Simulation summary

Ca2 Ga1 Mg1 N3 (space group Cm); LDA; largest longitudinal piezoelectric stress coefficient e 0.65 C/m²; largest longitudinal piezoelectric strain coefficient d 4.2 pC/N; largest longitudinal piezoelectric voltage coefficient g 23.1 mV m/N; largest piezoelectric shear coefficient of any cut 9.4 pC/N; hydrostatic piezoelectric coefficient 4.4 pC/N; largest coupling k² of a plate's longitudinal thickness vibration 1.4 %
sodium zinc orthophosphate (space group I-4); PBEsol; largest longitudinal piezoelectric stress coefficient e 0.70 C/m²; largest longitudinal piezoelectric strain coefficient d 21.5 pC/N; largest longitudinal piezoelectric voltage coefficient g 258.5 mV m/N; largest piezoelectric shear coefficient of any cut 91.8 pC/N; hydrostatic piezoelectric coefficient 0.0 pC/N; largest coupling k² of a plate's longitudinal thickness vibration 10.2 %
CaAl2S4 (space group I-4); PBEsol; largest longitudinal piezoelectric stress coefficient e 0.69 C/m²; largest longitudinal piezoelectric strain coefficient d 20.8 pC/N; largest longitudinal piezoelectric voltage coefficient g 184.3 mV m/N; largest piezoelectric shear coefficient of any cut 66.2 pC/N; hydrostatic piezoelectric coefficient 0.0 pC/N; largest coupling k² of a plate's longitudinal thickness vibration 8.6 %
rhombohedral lead(II) zirconate (space group R3m); PBEsol; largest longitudinal piezoelectric stress coefficient e 3.94 C/m²; largest longitudinal piezoelectric strain coefficient d 37.7 pC/N; largest longitudinal piezoelectric voltage coefficient g 66.8 mV m/N; largest piezoelectric shear coefficient of any cut 84.0 pC/N; hydrostatic piezoelectric coefficient 10.1 pC/N; largest coupling k² of a plate's longitudinal thickness vibration 17.2 %
sodium monosulfide (space group P6₃mc); PBEsol; largest longitudinal piezoelectric stress coefficient e 1.53 C/m²; largest longitudinal piezoelectric strain coefficient d 133.3 pC/N; largest longitudinal piezoelectric voltage coefficient g 423.3 mV m/N; largest piezoelectric shear coefficient of any cut 109.7 pC/N; hydrostatic piezoelectric coefficient 105.5 pC/N; largest coupling k² of a plate's longitudinal thickness vibration 59.2 %
Bi1 Br1 Cl5 Li3 (space group P1); PBEsol; largest longitudinal piezoelectric stress coefficient e 0.22 C/m²; largest longitudinal piezoelectric strain coefficient d 9.5 pC/N; largest longitudinal piezoelectric voltage coefficient g 94.8 mV m/N; largest piezoelectric shear coefficient of any cut 17.0 pC/N; hydrostatic piezoelectric coefficient 4.3 pC/N; largest coupling k² of a plate's longitudinal thickness vibration 1.5 %
Ga2 N4 Zn1 Zr1 (space group R3m); PBEsol; largest longitudinal piezoelectric stress coefficient e 1.07 C/m²; largest longitudinal piezoelectric strain coefficient d 4.3 pC/N; largest longitudinal piezoelectric voltage coefficient g 18.3 mV m/N; largest piezoelectric shear coefficient of any cut 8.5 pC/N; hydrostatic piezoelectric coefficient 0.6 pC/N; largest coupling k² of a plate's longitudinal thickness vibration 1.3 %
rhombohedral barium metatitanate; r2SCAN; largest longitudinal piezoelectric stress coefficient e 5.95 C/m²; largest longitudinal piezoelectric strain coefficient d 164.2 pC/N; largest longitudinal piezoelectric voltage coefficient g 122.2 mV m/N; largest piezoelectric shear coefficient of any cut 329.8 pC/N; hydrostatic piezoelectric coefficient 23.6 pC/N; largest coupling k² of a plate's longitudinal thickness vibration 44.4 %